First-principles data

| Crystal | Space group | Theory | Result |
|---|---|---|---|
| Ga<sub>2</sub>GeO<sub>4</sub> | Ama2 | r2SCAN shifted to the HSE06 gap | a-axis refractive index at 589 nm 1.89; RI at 589 nm (along b) 1.86; refractive index at 589 nm for light polarized along c 1.94 |
| C<sub>2</sub>H<sub>15</sub>MgNO<sub>11</sub>S | P-1 | r2SCAN+rVV10 shifted to the HSE06 gap | n (λ = 589 nm, E at 34° to b) 1.50; RI at 589 nm (46° from the c axis) 1.53; refractive index at 589 nm for light polarized at 29° to a 1.57 |
| ordered W<sub>0.75</sub>Mo<sub>0.25</sub>Se<sub>0.5</sub>S<sub>1.5</sub> | P3m1 | r2SCAN+rVV10 shifted to the HSE06 gap | refractive index at 589 nm (E ⊥ c) 4.77; refractive index at 589 nm for light polarized along c 3.16 |
| AtCs<sub>3</sub>O<sub>4</sub> | Imm2 | r2SCAN+rVV10 shifted to the HSE06 gap | a-axis refractive index at 589 nm 1.89; RI at 589 nm (along b) 2.01; refractive index at 589 nm for light polarized along c 1.83 |
| Na2CaHgSb2 | Pmc21 | r2SCAN shifted to the HSE06 gap+SOC | a-axis refractive index at 589 nm 3.85; RI at 589 nm (along b) 4.12; refractive index at 589 nm for light polarized along c 4.23 |
| N<sub>4</sub>PmSmY<sub>2</sub> | P2/m | r2SCAN shifted to the HSE06 gap | RI (λ = 589 nm, ⊥ ab plane) 2.84; RI at 589 nm (along b) 2.85; a-axis refractive index at 589 nm 2.85 |
| K2NaMnBr5 | Cmc21 | r2SCAN+U+rVV10 shifted to the HSE06 gap | a-axis refractive index at 589 nm 1.76; RI at 589 nm (along b) 1.79; refractive index at 589 nm for light polarized along c 1.78 |
| barite-type BaO<sub>4</sub>Se | - | r2SCAN shifted to the HSE06 gap | a-axis refractive index at 589 nm 1.77; RI at 589 nm (along b) 1.74; refractive index at 589 nm for light polarized along c 1.75 |
| Tl3Dy3HfS8 | R-3m | r2SCAN+rVV10 shifted to the HSE06 gap | refractive index at 589 nm (E ⊥ c) 2.72; refractive index at 589 nm for light polarized along c 2.80 |
| AcCeLi<sub>2</sub>Se<sub>4</sub> | P2/m | r2SCAN+rVV10 shifted to the HSE06 gap | refractive index n at 589 nm for polarisation normal to (100) 2.31; RI at 589 nm (along b) 2.39; refractive index at 589 nm for light polarized along c 2.39 |
| C<sub>16</sub>H<sub>12</sub>O | P-1 | r2SCAN+rVV10 shifted to the HSE06 gap | n (λ = 589 nm, E at 57° to b) 1.67; RI at 589 nm (41° from the c axis) 1.86; refractive index at 589 nm for light polarized at 24° to a 2.14 |
| Cr<sub>2</sub>F<sub>6</sub>Li | Pc | r2SCAN+U shifted to the HSE06 gap | RI at 589 nm (18° from the c axis) 1.66; RI at 589 nm (along b) 1.74; refractive index at 589 nm for light polarized at 42° to a 1.79 |
| Cl<sub>6</sub>HgK<sub>2</sub>U | R3 | r2SCAN+U shifted to the HSE06 gap | refractive index at 589 nm (E ⊥ c) 1.66; refractive index at 589 nm for light polarized along c 1.67 |
| BaSr2IrO5 | Immm | r2SCAN shifted to the HSE06 gap | a-axis refractive index at 589 nm 0.20; RI at 589 nm (along b) 2.07; refractive index at 589 nm for light polarized along c 2.15 |
| C<sub>4</sub>H<sub>4</sub>CaO<sub>6</sub> | C2/c | r2SCAN+rVV10 shifted to the HSE06 gap | refractive index at 589 nm for light polarized at 60° to a 1.60; RI at 589 nm (along b) 1.66; RI at 589 nm (28° from the c axis) 1.72 |
| C2H12Cl6N6Sn | C2/c | r2SCAN+rVV10 shifted to the HSE06 gap | RI (λ = 589 nm, ⊥ ab plane) 1.63; RI at 589 nm (along b) 1.74; a-axis refractive index at 589 nm 1.74 |
| Ca<sub>2</sub>PbS<sub>6</sub>U | R3 | r2SCAN shifted to the HSE06 gap+SOC | refractive index at 589 nm (E ⊥ c) 3.27; refractive index at 589 nm for light polarized along c 3.22 |
| Dion–Jacobson O<sub>10</sub>RbSr<sub>2</sub>Ta<sub>3</sub> | - | r2SCAN shifted to the HSE06 gap | refractive index at 589 nm (E ⊥ c) 1.96; refractive index at 589 nm for light polarized along c 2.01 |
| O<sub>3</sub>PoRa | P2<sub>1</sub>/m | r2SCAN+rVV10 shifted to the HSE06 gap | RI at 589 nm (close to the ab-plane normal) 2.03; RI at 589 nm (along b) 2.13; refractive index at 589 nm for light polarized at 8° to a 2.37 |
| ordered Sr<sub>0.75</sub>Ca<sub>0.25</sub>Br<sub>2</sub> | R-3m | r2SCAN+rVV10 shifted to the HSE06 gap | refractive index at 589 nm (E ⊥ c) 1.79; refractive index at 589 nm for light polarized along c 1.76 |
| AuGaO<sub>2</sub> | R-3m | r2SCAN shifted to the HSE06 gap | refractive index at 589 nm (E ⊥ c) 2.92; refractive index at 589 nm for light polarized along c 2.35 |
| Br<sub>6</sub>CsLiU | P-31c | r2SCAN+U shifted to the HSE06 gap | refractive index at 589 nm (E ⊥ c) 1.74; refractive index at 589 nm for light polarized along c 1.72 |
| C10H21NO7Zn | P-1 | r2SCAN+rVV10 shifted to the HSE06 gap | RI at 589 nm (37° from the c axis) 1.55; refractive index at 589 nm for light polarized at 51° to a 1.60; n (λ = 589 nm, E at 35° to b) 1.65 |
| ordered Mg<sub>0.5</sub>Hg<sub>0.5</sub>Se | C2/m | r2SCAN+rVV10 shifted to the HSE06 gap | RI at 589 nm (along b) 2.69; refractive index at 589 nm for light polarized at 30° to a 2.74; RI at 589 nm (25° from the c axis) 3.62 |